Calculated properties

According to PBEsol on rescaled r2SCAN geometries, one I atom captured by the Ta monovacancy in tantalum(IV) carbide [Fm$\bar{3}$m, No. 225] (iodine absorbed from gaseous I2 at a site bordered by 6 C, counting the cost of creating the vacancy by moving one Ta to its elemental phase) (remark: not checked against measurements) has an E$_{sol}$ (no ZPE) of 9.34 eV and a solution energy including r2SCAN zero-point energy of 9.37 eV. At the HSE06 on r2SCAN geometries level, an O atom (bonded to 4 In; 3.92 Å from the defect) at an O vacancy holding two H (charge +2; as one H on metal and a hydroxyl; the missing O was bonded to 4 In; nearest metals In at 2.1 Å, In at 2.1 Å, In at 2.4 Å, In at 2.6 Å and In at 3.5 Å) in In$_2$O$_3$ with an amorphous structure (remark: such values missed their lab check; a learned potential made the glass) shows a ¹⁷O quadrupole coupling constant (C_Q) of -1.85 MHz. According to transition-state theory on HSE06-D3(BJ)//r2SCAN+rVV10, the etch step (*C)2(*CF)CF + HF(g) → (*C)2CF2 + *CHF (HF breaking the C-C dimer bond) on C(100)-(2×1):F diamond with one F per dimer C (cell area 1.01 nm²) (remark: r2SCAN+rVV10 missed its lab check on barriers) has a log10 of the reaction rate per free site in s⁻¹ from the gas phase at 1 Torr and 25 °C of -108.5, a log10 of the reaction rate per free site in s⁻¹ from the gas phase at 1 Torr and 250 °C of -60.9 and a log10 of the reaction rate per free site in s⁻¹ from the gas phase at 1 Torr and 600 °C of -35.5. According to r2SCAN on HSE06 geometries, the point defect $\mathrm{Ca_{Si}}$ in 4H-carborundum (4H polytype, charge +1, spin 3/2, on the quasi-cubic site of Si, about Cs symmetry, nucleus: C with 4 Si at 1.87 to 1.90 Å, 2.79 Å from the atom with the most spin, mean of 3 alike) (remark: a state with opposed spins is lower; the ground state is unsure; in a test radical the isotropic part was over 25% off the all-electron value) has an A$_{iso}$(¹³C) of 6.32 MHz and a dipolar ¹³C hyperfine coupling constant T (A∥ = a$_{iso}$ + 2T) of 2.07 MHz. At the PBEsol on r2SCAN+rVV10 geometries level, an antipolar o-ZrO$_2$ (210) film (Pbca, freestanding, 8 cation layers thick) (reference cell for hkl: 10.1 × 5.3 × 5.1 Å, adsorbate loading per face: 6 H$_2$O per 74 Å²) (remark: not checked against measurements) shows an energy with respect to the bulk monoclinic (P21/c) phase and isolated H$_2$O at 0 K of -70.0 meV per cation and a polymorph energy of the bulk from which the slab was cut, measured from the monoclinic (P21/c) bulk of 41.0 meV per cation. At the DFT (r2SCAN) level, a Zn atom (bonded to 5 O; to 4 O without the defect; 3.53 Å from the defect) at an O vacancy (charge +2; the missing O was bonded to 1 In, 1 Ga and 1 Zn; nearest metals Zn at 1.9 Å, In at 2.2 Å, Zn at 2.5 Å, Ga at 3.1 Å and Zn at 3.4 Å) in amorphous InGaZnO4 (cooled at 270 K/ps) (remark: not checked against measurements; a learned potential made the glass; includes a lasting rearrangement of the glass; without the cell's charged background, about 0.2 eV higher per unit of positive charge; with the core hole its sign may differ) shows a Zn 1s binding energy shift in the initial-state approximation, relative to the Zn mean in the pristine film of -0.21 eV and an initial-state chemical shift of the Zn 1s XPS binding energy from the same atom's defect-free value of -0.53 eV. According to ωB97M-V//ωB97X-D3(BJ), gaseous Cu(acac)(py) (name: (acetylacetonato)(pyridine)copper) has a Cu 3d contribution to the orbital from which the electron is removed in vertical ionisation of 58 %, an O 2p contribution to the orbital from which the electron is removed in vertical ionisation of 24 %, a Cu 4s contribution to the orbital from which the electron is removed in vertical ionisation of 6 %, a C 2p contribution to the orbital from which the electron is removed in vertical ionisation of 4 % and an rms radius of the hole orbital for vertical ionization of 1.6 Å. At the r2SCAN with HSE06 band edges level, Ir on Al's site in Al8SbAs7 [F-43m] (an ordered alloy, on the 16e site with 3 As + 1 Sb neighbours at a mean 2.49 Å) (remark: spin-orbit coupling matters here, and is left out; less sure for a partly filled d or f shell; a charge may not be stable) shows a (2+/+) defect level above the top of the valence band of 0.26 eV and a (2+/+) defect level below the bottom of the conduction band of 1.39 eV. According to rev-vdW-DF2, an ordered monolayer of the thiol C8H18S (R-SH → RS* + H*, R = octyl, H* on a surface anion) on pristine (010) surface of β-Ga$_2$O$_3$ (remark: not checked against measurements; the uncoated surface has a lower, rebuilt form; a small difference, which magnifies errors) has a reaction energy per additional molecule as coverage goes from 1.46 to 2.91 nm⁻² (negative if favourable) of -2.2 eV and a reaction energy per additional molecule as coverage goes from 2.91 to 4.37 nm⁻² (negative if favourable) of -1.8 eV. According to HSE06-D3(BJ)//r2SCAN+rVV10, the reaction Cr* + 3 F* + 2 Sn(acac)2(g) → Cr vacancy + CrF(acac)2(g) + 2 SnF(acac)(g) at a top Cr atom (originally bonded to 5 F) on CrF3(01-12) at its fivefold site (1.27 nm² cell) (remark: r2SCAN+rVV10 missed its lab check on which materials etch; includes a rearrangement of the surface) has an overall reaction energy per atom removed of 3.91 eV. At the r2SCAN on HSE06 geometries level, the $\mathrm{V_{O}}$–$\mathrm{Ca_{Al}}$ center in α-aluminum(III) oxide (charge 0, spin 1/2, about C1 symmetry, nucleus: Al with 5 O at 1.83 to 1.96 Å, with the most spin) (remark: the isotropic part lacks core polarization) shows a ²⁷Al isotropic hyperfine coupling constant of 248 MHz and a ²⁷Al anisotropic hyperfine constant b (A∥ = a + 2b) of 19.0 MHz. At the DFT (r2SCAN) level, an O atom (bonded to 2 Ga and 1 Zn; 2.73 Å from the defect) at an O vacancy holding one H (charge +1; as H on metal; the missing O was bonded to 2 Ga and 1 Zn; nearest metals Ga at 1.7 Å, Zn at 2.2 Å, Ga at 2.9 Å, Ga at 3.0 Å and Zn at 3.3 Å) in a-In–Ga–Zn–O with cation ratio In:Ga:Zn = 1:2:1 (remark: not checked against measurements; a learned potential made the glass; includes a lasting rearrangement of the glass; without the cell's charged background, about 0.2 eV higher per unit of positive charge; with the core hole its sign may differ) shows an O 1s binding energy shift in the initial-state approximation, relative to the O mean in the pristine film of -0.69 eV and an initial-state chemical shift of the O 1s XPS binding energy from the same atom's defect-free value of 0.04 eV.